{"formula": "tetragonal HgCdTe2(100) [zincblende (110)] covered by fluorite CaF2(110)", "xc": "r2SCAN+rVV10", "ideal work of separation [J/m2]": 0.251, "shortest interatomic distance across the interface [Å]": 2.27, "interface dipole [eV]": -1.14}
{"formula": "rock-salt MgO(100) covered by cubic LaH2(110), fit 2", "xc": "r2SCAN+rVV10", "remark": "this method failed a lab check: work of separation", "ideal work of separation [J/m2]": 0.810}